DFT results

At the r²SCAN+rVV10 level, tricarbonyl(trimethylenemethane)ruthenium adsorbed on a full inhibitor layer of butylphosphonic acid (bound by BuPO3H2 + OH* → PC4H10O3* + H2O; 3.3 per nm²), less one molecule per cell, on non-crystalline HfO2 with 6.7 surface OH groups per square nanometer (1.19 nm² cell) (remark: one patch of a glass that a learned potential made) shows a shortest distance from the molecule's O to an inhibitor's H of 1.99 Å, a z(Ru, precursor) − z(top heavy atom, undisturbed layer) of -0.7 Å and a net Bader charge of the adsorbed molecule of 0.00 e.
According to r²SCAN+rVV10, tricarbonyl(trimethylenemethane)ruthenium adsorbed on a full inhibitor layer of hexanethiol (bound by HexSH → C6H13S* + ½ H2; 5.6 per nm²) on bare TiN(100) slab (1.78 nm² cell) (remark: its electronic state is in doubt) has a shortest distance from the molecule's O to an inhibitor's H of 2.55 Å, a z(Ru, precursor) − z(top heavy atom, undisturbed layer) of 3.9 Å and a net Bader charge of the adsorbed molecule of -0.01 e.
At the r²SCAN+rVV10 level, MoOF4 adsorbed on a full inhibitor layer of aniline (bound by aniline + OH* → C6H6N* + H2O; 4.5 per nm²), less one molecule per cell, on non-crystalline Al2O3 with 7.2 surface OH groups per square nanometer (1.11 nm² cell) (remark: one patch of a glass that a learned potential made; the adsorbed precursor has a lower state, perhaps behind a barrier; the slab has a lower form) shows a shortest distance from the molecule's O to an inhibitor's H of 1.96 Å, a d_min(F_molecule–Al_surface) of 1.83 Å, a z(Mo, precursor) − z(top heavy atom, undisturbed layer) of -1.4 Å and a net Bader charge of the adsorbed molecule of -0.73 e.
At the r²SCAN+rVV10 level, Mo(CO)6 adsorbed on a full inhibitor layer of ethanethiol (bound by EtSH → C2H5S* + ½ H2; 6.1 per nm²) on bare W(110) (1.48 nm² cell) shows a shortest distance from the molecule's O to an inhibitor's H of 2.60 Å, a z(Mo, precursor) − z(top heavy atom, undisturbed layer) of 3.8 Å and a net Bader charge of the adsorbed molecule of -0.04 e.
At the r²SCAN+rVV10 level, dicarbonyl(methylcyclopentadienyl)(nitrosyl)molybdenum adsorbed on a full inhibitor layer of bis(dimethylamino)dimethylsilane (bound by SiMe2(NMe2)2 → SiC6H17N2* + ½ H2; 2.0 per nm²) on clean Mo(110) (1.54 nm² cell) shows a shortest distance from the molecule's O to an inhibitor's H of 2.46 Å, a z(Mo, precursor) − z(top heavy atom, undisturbed layer) of 1.9 Å and a net Bader charge of the adsorbed molecule of -0.29 e.
At the r²SCAN+rVV10 level, tricarbonyl(1,3-cyclohexadiene)ruthenium adsorbed on a full inhibitor layer of butylphosphonic acid (bound by BuPO3H2 → PC4H10O3* + ½ H2; 5.7 per nm²), less one molecule per cell, on clean Ru(0001) (1.57 nm² cell) (remark: the reference layer relaxed to a lower form) shows a shortest distance from the molecule's O to an inhibitor's H of 2.59 Å, a z(Ru, precursor) − z(top heavy atom, undisturbed layer) of 1.2 Å and a net Bader charge of the adsorbed molecule of -0.01 e.
At the r²SCAN+rVV10 level, tricarbonyl(trimethylenemethane)ruthenium adsorbed on a full inhibitor layer of acetic acid (bound by AcOH → C2H3O2* + ½ H2; 6.8 per nm²) on clean Co(0001) (1.47 nm² cell) shows a shortest distance from the molecule's O to an inhibitor's H of 2.67 Å, a z(Ru, precursor) − z(top heavy atom, undisturbed layer) of 3.9 Å and a net Bader charge of the adsorbed molecule of -0.01 e.
According to r²SCAN+rVV10, tricarbonyl(trimethylenemethane)ruthenium adsorbed on a full inhibitor layer of aniline (bound by aniline + OH* → C6H6N* + H2O; 2.3 per nm²) on hydroxylated m-ZrO2(-111) with 4.5 × 10¹⁴ bridging OH/cm² (1.33 nm² cell) has a shortest distance from the molecule's O to an inhibitor's H of 2.17 Å, a d_min(O_molecule–Zr_surface) of 2.57 Å, a z(Ru, precursor) − z(top heavy atom, undisturbed layer) of 1.1 Å and a net Bader charge of the adsorbed molecule of -0.02 e.